{"formula": "Rh8MgY3", "sg": "R3m", "xc": "r2SCAN meta-GGA", "avg. Bader vol. (Y) [Å3]": 14.5, "avg. Bader vol. (Mg) [Å3]": 6.3, "avg. Bader vol. (Rh) [Å3]": 19.6}
{"formula": "Au5Mn", "sg": "P4/mmm", "xc": "r2SCAN meta-GGA", "avg. Bader vol. (Mn) [Å3]": 10.9, "avg. Bader vol. (Au) [Å3]": 18.5}
{"formula": "BaP8", "sg": "P-1", "xc": "r2SCAN meta-GGA", "avg. Bader vol. (Ba) [Å3]": 27.1, "avg. Bader vol. (P) [Å3]": 21.9}
{"formula": "TlBa2ReN4", "sg": "P21/m", "xc": "r2SCAN meta-GGA", "avg. Bader vol. (Tl) [Å3]": 28.0, "avg. Bader vol. (Ba) [Å3]": 25.5, "avg. Bader vol. (Re) [Å3]": 13.0, "avg. Bader vol. (N) [Å3]": 17.2}